Crystal; Space group; Case; Functional; Result
CsLaCdTe3; Cmcm; -; HSE; calculated band-gap energy 2.4 eV
Hf4Zr2Sn3N4; P3m1; -; r²SCAN; formation energy per atom -1.3 eV atom⁻¹
Zr2WO4(PO4)2; Pbcn; -; r²SCAN; formation energy per atom -2.9 eV atom⁻¹
minium (Pb3O4); -; face: (0 0 1); r²SCAN; area fraction of {001} facets in the Wulff shape 0.0 %